Crystal & Symmetry & System & Functional & Remark & Result \\
\hline
orthorhombic YbBiSb & Amm2 & (0 1 0) surface plane, t$_{film}$ = 9.1 Å & DFT-r2SCAN & doubtful & density of states within about 0.2 eV of the Fermi level 0.905 states/eV per atom \\
B1 lanthanum monoselenide & - & (1 1 0) surface plane, t$_{film}$ = 8.5 Å & DFT-PBEsol & - & density of states within about 0.2 eV of the Fermi level 0.732 states/eV per atom \\
MoReS3Se & Pm & sheet, 2 layers & PBE+D3(BJ) & - & density of states within about 0.2 eV of the Fermi level 0.472 states/eV per atom \\
orthorhombic HfZrN & Cmmm & (1 0 0) surface plane, t$_{film}$ = 3.7 Å & DFT-PBEsol & - & density of states within about 0.2 eV of the Fermi level 0.779 states/eV per atom \\
AuGa & - & (001) thin film, about 10 Å thick, with aluminum in place of the outermost gallium & revPBE & doubtful & density of states within about 0.2 eV of the Fermi level 0.448 states/eV per atom \\
orthorhombic WMo & Cmme & - & DFT-PBEsol & - & density of states within about 0.2 eV of the Fermi level 0.549 states/eV per atom; mean Fermi velocity 7.380 10⁵ m/s \\
Cu3Au-type Cu$_{3}$Pt & - & (1 1 1) surface plane, t$_{film}$ = 10.6 Å & DFT-PBE & - & density of states within about 0.2 eV of the Fermi level 0.374 states/eV per atom \\
Au & Fm-3m & - & revPBE & - & density of states within about 0.2 eV of the Fermi level 0.241 states/eV per atom; mean Fermi velocity 16.31 10⁵ m/s \\
hexagonal LaY & P$\bar{6}$m2 & (11$\bar{2}$0) surface plane, t$_{film}$ = 5.3 Å & DFT-PBE & - & density of states within about 0.2 eV of the Fermi level 1.914 states/eV per atom \\
monoclinic V$_{2}$W$_{3}$ & C2/m & (1 1 0) surface plane, t$_{film}$ = 4.1 Å & optB88-vdW & - & density of states within about 0.2 eV of the Fermi level 1.140 states/eV per atom \\
trigonal SrCaCu$_{2}$Sb$_{2}$ & P$\bar{3}$m1 & - & DFT-PBE & doubtful & density of states within about 0.2 eV of the Fermi level 0.066 states/eV per atom \\
rhombohedral NiFe & R$\bar{3}$m & (10$\bar{1}$1) surface plane, t$_{film}$ = 8.5 Å & DFT-PBEsol & - & density of states within about 0.2 eV of the Fermi level 1.030 states/eV per atom; spin polarisation near the Fermi level -59.06 %; largest spin moment on one atom 2.766 μB \\